Simulation summary

Co replacing Ti in rutile TiO<sub>2</sub> (spin magnetic moments of 1 and 2 μB in charge states 0 and -1, respectively, metastable in charge state -1) was studied in HISS (remark: the same atoms are lower as another defect; a lower electronic state was found; depends on the cell's size; such values missed their lab check), where its emission width at 0 K (electron capture at charge 0) equals 0.60 eV. Li on Ga's site next to S on N's site in wurtzite GaN (P63mc) (net spin 2 μB at charge +1 and 1 μB at charge 0) was studied in HISS (remark: such values missed their lab check), where its emission width at 0 K (electron capture at charge +1) equals 0.47 eV. Within DD-r2SCAN, B on Si's site next to P on Si's site in alpha-quartz SiO2 (P3221) (net spin 1 μB at charge +1 and 0 μB at charge 0, in a metastable form at charge 0) (remark: such values missed their lab check) is found to have an emission width at 0 K (electron capture at charge +1) of 0.67 eV. Within DD-r2SCAN, the vacancy–S complex (v<sub>C</sub>–S<sub>C</sub>) in 4H-SiC (on a hexagonal C lattice site and a quasi-cubic C lattice site, respectively, total spin moment 1 μB in the +3 charge state and 0 μB in the +2 charge state) (remark: the pair isn't bound at some charges; such values missed their lab check) is found to have an emission width at 0 K (electron capture at charge +3) of 0.42 eV. Within DD-r2SCAN, C on Si's site next to Ti on Si's site in β-Si3N4 (P63/m) (net spin 0 μB at charge -2 and 1 μB at charge -3, in a metastable form at charge -2) (remark: it has rearranged away from the named sites; such values missed their lab check) is found to have an emission width at 0 K (electron capture at charge -2) of 0.58 eV and an emission width at 0 K (hole capture at charge -3) of 0.56 eV. Within HSE06, Ti replacing Hf in ordered Hf<sub>0.5</sub>Zr<sub>0.5</sub>O<sub>2</sub> (Pc) (spin magnetic moments of 0 and 1 μB in charge states 0 and -1, respectively) (remark: such values missed their lab check) is found to have an emission width at 0 K (electron capture at charge 0) of 0.57 eV. Zr replacing Ga in zinc-blende GaP (spin magnetic moments of 0 and 1 μB in charge states +1 and 0, respectively) was studied in DD-r2SCAN (remark: such values missed their lab check), where its emission width at 0 K (electron capture at charge +1) equals 0.13 eV and its emission width at 0 K (hole capture at charge 0) equals 0.13 eV. Within DD-r2SCAN, the N–Ti complex (N<sub>i</sub>–Ti<sub>Hf</sub>) in m-HfO<sub>2</sub> (spin magnetic moments of 0 and 1 μB in charge states +1 and 0, respectively, metastable in charge state +1) (remark: a lower electronic state was found; one charge is never the lowest (negative U); such values missed their lab check) is found to have an emission width at 0 K (electron capture at charge +1) of 0.58 eV. An O vacancy defect in θ-Al<sub>2</sub>O<sub>3</sub> (O sublattice position coordinated by 3 Al atoms, mean separation 1.79 Å, total spin magnetization 1 μB (charge state +1), 0 μB (charge state 0), metastable state of the +1 defect) was studied in HSE06 (remark: one charge is never the lowest (negative U); such values missed their lab check), where its emission width at 0 K (electron capture at charge +1) equals 0.73 eV and its emission width at 0 K (hole capture at charge 0) equals 0.71 eV. Within DD-r2SCAN, Ti on Ga's site next to a vacancy of O in beta-Ga2O3 (C2/m) (on the Ga site with 6 O neighbours at a mean 2.00 Å and the O site with 3 Ga neighbours at a mean 1.87 Å, net spin 1 μB at charge +2 and 0 μB at charge +1, in a metastable form at charge +2) (remark: one charge is never the lowest (negative U); the pair isn't bound at some charges; the host also self-traps holes; such values missed their lab check) is found to have an emission width at 0 K (hole capture at charge +1) of 0.53 eV. Within DD-r2SCAN, Cd on In's site in bixbyite In2O3 (Ia-3) (on the In site with 6 O neighbours at a mean 2.19 Å, net spin 1 μB at charge 0 and 0 μB at charge -1) (remark: the host also self-traps holes; such values missed their lab check) is found to have an emission width at 0 K (hole capture at charge -1) of 0.39 eV. Within HSE06, Tc replacing Al in wurtzite AlN (spin magnetic moments of 5 and 4 μB in charge states -1 and -2, respectively) (remark: such values missed their lab check) is found to have an emission width at 0 K (hole capture at charge -2) of 0.47 eV. Within HISS, the Pt–N complex (Pt<sub>Si</sub>–N<sub>Si</sub>) in c-Si (spin magnetic moments of 0 and 1 μB in charge states +1 and 0, respectively) (remark: one charge is never the lowest (negative U); such values missed their lab check) is found to have an emission width at 0 K (electron capture at charge +1) of 0.12 eV and an emission width at 0 K (hole capture at charge 0) of 0.13 eV. Within HISS, a native B interstitial in cubic BN (spin magnetic moments of 0 and 1 μB in charge states +1 and 0, respectively, metastable in charge state 0) (remark: such values missed their lab check) is found to have an emission width at 0 K (electron capture at charge +1) of 0.47 eV and an emission width at 0 K (hole capture at charge 0) of 0.75 eV. The vacancy–Mg complex (v<sub>O</sub>–Mg<sub>Zn</sub>) in wurtzite ZnO (spin magnetic moments of 1 and 0 μB in charge states +1 and 0, respectively) was studied in DD-r2SCAN (remark: one charge is never the lowest (negative U); the pair isn't bound at some charges; such values missed their lab check), where its emission width at 0 K (hole capture at charge 0) equals 0.41 eV. The vacancy–P complex (v<sub>Si</sub>–P<sub>Si</sub>) in zinc-blende Si<sub>0.5</sub>Ge<sub>0.5</sub> (alloy with ordered site occupancy, spin-only moment 1 μ_B at charge state -2, 0 μ_B at charge state -3) was studied in HISS (remark: the same atoms are lower as another defect; such values missed their lab check), where its emission width at 0 K (hole capture at charge -3) equals 0.10 eV. Within HISS, a substitutional W atom in cubic C (Fd-3m) (spin magnetic moments of 0 and 1 μB in charge states +2 and +1, respectively) (remark: such values missed their lab check) is found to have an emission width at 0 K (electron capture at charge +2) of 0.18 eV. Within DD-r2SCAN, Tc on Zr's site in monoclinic ZrO2 (P21/c) (net spin 1 μB at charge +2 and 2 μB at charge +1) (remark: such values missed their lab check) is found to have an emission width at 0 K (electron capture at charge +2) of 0.55 eV.